We ran DFT-LDA on La2AlNiO6 in C2/m (remark: doubtful: it includes the strain energy of another functional's geometry) and found that its energy of mixing from LaNiO3 and LaAlO3 in the Imma structure is 69.87 meV/atom.